## (110) surface of aluminum, initially bare, with 1.1 oxygen atoms added per square nanometer, recoil ejection of Al from the surface, kick along the outward normal to the Al atom, which has 6 Al-Al and 1 Al-O bonds to the surface and lies 0.43 Å below the highest atom, 0.90 nm² cell at 0 K, one trajectory after a recoil of 5.551 eV
r2SCAN molecular dynamics results
force pulling the Al back (at 73.67 fs): 1.03 eV/Å
force pulling the Al back (at 91.44 fs): 0.50 eV/Å
force pulling the Al back (at 112.44 fs): 0.31 eV/Å